{"compound": "Ti2Ag5", "space_group": "I4/mmm", "system": "+1.5% uniaxial strain along [100]", "method": "GGA-PBEsol", "density of electronic states g(E) within roughly 0.2 eV on either side of the Fermi level [states/eV per atom]": 0.421, "energy relative to the unstrained structure [meV/atom]": 0.918, "uniaxial stress (tension positive) [GPa]": 1.206}
{"compound": "Li2MgCdN2", "space_group": "R3m", "method": "HSE", "electron band mass [m_e]": 0.19}
{"compound": "Pd", "space_group": "Fm-3m", "system": "+0.75% biaxial strain in the (111) plane", "method": "AM05", "density of electronic states g(E) within roughly 0.2 eV on either side of the Fermi level [states/eV per atom]": 2.229, "mean Fermi velocity ⟨vF⟩ [10⁵ m/s]": 2.965, "energy relative to the unstrained structure [meV/atom]": 1.505, "average in-plane normal stress (+ tensile, − compressive) [GPa]": 2.210}
{"compound": "tetragonal FeCdGe2As4", "space_group": "I-4", "method": "LDA", "density of electronic states g(E) within roughly 0.2 eV on either side of the Fermi level [states/eV per atom]": 0.582, "spin polarisation near the Fermi level [%]": -45.43, "max. atomic spin moment ms [μB]": 2.791}
{"compound": "hexagonal SiSe", "space_group": "P63mc", "method": "HSE", "remark": "doubtful: it includes the strain energy of another functional's geometry", "ΔE (vs. Cmc21 phase) [meV/atom]": 648.5}
{"compound": "monoclinic Ca8Ni3Pt", "space_group": "Pm", "system": "under uniaxial strain of -2.4% in the [001] direction", "method": "GGA-PBEsol", "V/N [A^3/atom]": 28}
{"compound": "orthorhombic Cs2TlBr3", "space_group": "Immm", "method": "PET-OMat-S (machine-learned potential)", "K0 [GPa]": 12}
{"compound": "cubic Ca3ZnO", "space_group": "Pm-3m", "method": "HISS", "theoretical bandgap [eV]": 0.0}
{"compound": "α-MoB2", "system": "under uniaxial strain of -1% in the [1-100] direction", "method": "HISS", "theoretical bandgap [eV]": 0.0, "experimental value": "unstrained MoB2 (hexagonal, P6/mmm): band gap = 0 eV (metallic, no gap)"}
{"compound": "monoclinic Na3TaF8", "space_group": "C2/c", "method": "GW (G₀W₀@PBE)", "theoretical bandgap [eV]": 9.0}
{"compound": "monoclinic Cu2CdGeSe3Te", "space_group": "Cm", "method": "PET-MAD-S 1.6 (machine-learned potential)", "V/N [A^3/atom]": 24}
{"compound": "Ni2In-type CaH2", "space_group": "P63/mmc", "system": "unrelaxed symmetry: Cmcm", "method": "PBEsol+D3", "ΔE (vs. P63/mmc phase) [meV/atom]": 0.00}
{"compound": "tetragonal Mg4IrCu3", "space_group": "P4/mmm", "method": "r²SCAN+SOC", "density of electronic states g(E) within roughly 0.2 eV on either side of the Fermi level [states/eV per atom]": 0.383}
{"compound": "tetragonal CrFe2Al", "space_group": "P4/mmm", "method": "PET-OMat-S (machine-learned potential)", "remark": "without LO-TO splitting", "highest Γ-point phonon frequency [cm-1]": 383}
{"compound": "tetragonal Zr5Ni2Au", "space_group": "P-4m2", "method": "SevenNet-0 (machine-learned potential)", "Hill shear modulus [GPa]": 22.81, "Hill-averaged Young's modulus [GPa]": 64.03, "single-crystal elastic constant C11 [GPa]": 148.0, "single-crystal elastic constant C12 [GPa]": 78.35, "single-crystal elastic constant C13 [GPa]": 88.16, "single-crystal elastic constant C33 [GPa]": 212.6}
{"compound": "monoclinic CoMo2Si2", "space_group": "C2/m", "method": "PET-OMat-S (machine-learned potential)", "Hill shear modulus [GPa]": 83.49, "Hill-averaged Young's modulus [GPa]": 222.3, "Poisson's ratio from the Hill-averaged bulk and shear moduli": 0.331, "polycrystalline longitudinal sound velocity [km s⁻¹]": 6.590, "S-wave velocity of the polycrystalline material [km s⁻¹]": 3.310, "elastic Debye temperature θD [K]": 465.6}
{"compound": "Cs4Li2PBi", "space_group": "Amm2", "method": "DD-RSH-CAM", "theoretical Eg (direct) [eV]": 1.489, "median photon energy hν for optical transitions [eV]": 3.522}
{"compound": "rhombohedral CuAgIrBr6", "space_group": "R3", "system": "+1.2% equibiaxial strain in (0001)", "method": "r²SCAN+D3(BJ)", "total magnetic moment per atom [μ_B/atom]": 0.1}
{"compound": "tetragonal SnGeSi6", "space_group": "I-4", "system": "-1.2% equibiaxial strain in (100)", "method": "TASK", "theoretical Eg (direct) [eV]": 0.885}
{"compound": "ZnAl2SnN4", "space_group": "Pm", "method": "SOGGA11", "remark": "without LO-TO splitting", "highest Γ-point phonon frequency [cm-1]": 734}
{"compound": "Hf3NiN", "space_group": "Cmcm", "method": "HSE", "ΔEf [eV per atom]": -1.0}
{"compound": "monoclinic Ca2AgBiS4", "space_group": "P2/m", "system": "cell parameters taken from Ca2AgBiSe4", "method": "PET-MAD-S 1.6 (machine-learned potential)", "K0 [GPa]": 39}
{"compound": "Cd4MgHgSe4Te2", "space_group": "Pmm2", "system": "at 6 GPa", "method": "optB88-vdW", "V/N [A^3/atom]": 29}
{"compound": "rhombohedral AgF2H", "space_group": "R-3m", "method": "GGA-PBEsol", "static k value": 7}
{"compound": "rhombohedral Sc2GeAt2", "space_group": "R-3m", "system": "under biaxial strain of -3% in the (0001) plane, other dimensions fixed", "method": "r²SCAN+D3(BJ)", "density of electronic states g(E) within roughly 0.2 eV on either side of the Fermi level [states/eV per atom]": 0.150, "energy relative to the unstrained structure [meV/atom]": 20.10, "average in-plane normal stress (+ tensile, − compressive) [GPa]": -3.637}
{"compound": "orthorhombic Sc2TaNbO8", "space_group": "Pnc2", "system": "under 8 GPa", "method": "r²SCAN", "electron band mass [m_e]": 1.85}
{"compound": "tetragonal MnFe2PdCo2", "space_group": "P4mm", "method": "r²SCAN", "single-crystal elastic constant C13 [GPa]": 141.4, "single-crystal elastic constant C33 [GPa]": 233.2, "single-crystal elastic constant C44 [GPa]": 122.7, "max. atomic spin moment ms [μB]": 3.860, "Poisson's ratio from the Hill-averaged bulk and shear moduli": 0.289, "polycrystalline longitudinal sound velocity [km s⁻¹]": 5.745}
{"compound": "trigonal In4Al2N5As", "space_group": "P3m1", "system": "cell parameters taken from In4Ga2N5As", "method": "r²SCAN+rVV10", "density of electronic states g(E) within roughly 0.4 eV on either side of the Fermi level [states/eV per atom]": 0.151}
{"compound": "rhombohedral Pb3Si3C8", "space_group": "R3m", "method": "r²SCAN", "ΔEf [eV per atom]": 1.0}
{"compound": "monoclinic Au6Si2O7", "space_group": "C2/m", "method": "LDA+U", "density of electronic states g(E) within roughly 0.4 eV on either side of the Fermi level [states/eV per atom]": 0.143}
{"compound": "Ti3VC2P2", "space_group": "P-6m2", "system": "P-6m2 order with 20% unlike pairs", "method": "PET-OMat-S (machine-learned potential)", "V/N [A^3/atom]": 12}
{"compound": "trigonal VMo2Se4Te2", "space_group": "P3m1", "method": "TM", "max. atomic spin moment ms [μB]": 0.969}